| Compound | Symmetry | Case | Method | Remark | Result |
|---|---|---|---|---|---|
| CaYPt2 | Fm-3m | (110) surface, 7.3 Å film | HSEsol | - | calculated energy gap 0.00 eV |
| InGa<sub>5</sub>AsSb<sub>5</sub> | P3m1, No. 156 | neutral antimony vacancy (V<sub>Sb</sub>) (site 5 of 5), periodic cell with 36 atoms | LDA | doubtful | net spin magnetisation per cell 0.406 Bohr magnetons; maximum atom-resolved spin moment 0.067 Bohr magnetons |
| Bi<sub>2</sub>AsS(11-20) surface | R-3m, No. 166 | film thickness 4.0 Å | PET-OMat-S (machine-learned potential) | - | surface energy σ 0.21 J m-2 |
| Mn<sub>2</sub>Ni<sub>3</sub>Ge (manganese nickel germanide) | R-3m, No. 166 | substitutional gallium impurity at the germanium site (Ga<sub>Ge</sub>), 1 of 4 replaced | GAM | - | density of electronic states g(E) within roughly 0.4 eV on either side of the Fermi level 0.650 states/eV per atom; spin polarisation of the electronic states near the Fermi level -30.13 %; net spin magnetisation per cell 36.49 Bohr magnetons; maximum atom-resolved spin moment 3.933 Bohr magnetons |
| Hf<sub>3</sub>Zr<sub>3</sub>CN<sub>5</sub> | Pmm2, No. 25 | neutral nitrogen vacancy (V<sub>N</sub>) (site 4 of 5), periodic cell with 24 atoms | r²SCAN+rVV10 | - | density of electronic states g(E) within roughly 0.4 eV on either side of the Fermi level 0.303 states/eV per atom |
| Au<sub>2</sub>GeSb(100) surface | Pmmn, No. 59 | film thickness 12.5 Å | PET-MAD-S 1.6 (machine-learned potential) | - | surface energy σ 0.65 J m-2 |
| NbAsSe5 | - | Ta substituting for Nb in a sheet, 1 in 4 | LDA | doubtful: the k-mesh, or the interpolation on it, may be too coarse | WF 4.98 eV |
| Cu<sub>3</sub>SbS<sub>4</sub> | Pmn2<sub>1</sub>, No. 31 | substitutional chromium impurity at the copper site (Cr<sub>Cu</sub>) (site 1 of 2), 1 of 12 replaced | PBEsol | - | density of electronic states g(E) within roughly 0.4 eV on either side of the Fermi level 0.419 states/eV per atom |
| V<sub>5</sub>GaGe<sub>2</sub> (vanadium gallium germanide) | I4/mcm, No. 140 | - | HSE06 | - | density of electronic states g(E) within roughly 0.4 eV on either side of the Fermi level 0.553 states/eV per atom |
| intermetallic AuCu<sub>2</sub>NiSn<sub>2</sub>(100) surface | C2/m, No. 12 | film thickness 13.0 Å | r²SCAN+rVV10 | - | density of electronic states g(E) within roughly 0.2 eV on either side of the Fermi level 0.394 states/eV per atom |
| KAlSiO<sub>4</sub> | I-4, No. 82 | - | HSE06 | - | calculated largest eigenvalue gap in the neighborhood of the Fermi level 6.402 eV; calculated ε(lowest unoccupied) − ε(highest occupied) 6.402 eV |
| Cu<sub>4</sub>Ga<sub>3</sub>AlO<sub>8</sub> (copper gallium aluminum oxide) | P2/m, No. 10 | neutral aluminum antisite on the gallium site (Al<sub>Ga</sub>) (site 2 of 3), 32-atom simulation cell, with respect to the elemental phases | HSE06 | doubtful: it includes the strain energy of another functional's geometry | defect formation enthalpy ΔH<sub>f</sub> -3.03 eV |
| Hf<sub>2</sub>WIrO<sub>8</sub> (hafnium tungsten iridium oxide) | Cmmm, No. 65 | neutral boron interstitial defect (B<sub>i</sub>), periodic cell with 24 atoms | MGGAC | doubtful: a missing or small moment may come from starting with too little spin, or none | net spin magnetisation per cell 0.004 Bohr magnetons; maximum atom-resolved spin moment 0.003 Bohr magnetons |
| SrCrNiP<sub>2</sub> (strontium chromium nickel phosphide) | I-4m2, No. 119 | (100) surface plane, film thickness 3.8 Å | r2SCAN | doubtful | surface energy σ 0.98 J m-2 |
| intermetallic Ti<sub>2</sub>VMo<sub>2</sub> | - | (0001) film, thickness: approx. 14 Å, indexing: ordered cell | LDA | - | density of electronic states g(E) within roughly 0.2 eV on either side of the Fermi level 1.241 states/eV per atom |
| W<sub>2</sub>B (tungsten boride) | I4/mcm, No. 140 | substitutional bismuth impurity at the tungsten site (Bi<sub>W</sub>), 1 of 16 replaced | vdW-DF3-opt1 | - | density of electronic states g(E) within roughly 0.4 eV on either side of the Fermi level 0.518 states/eV per atom |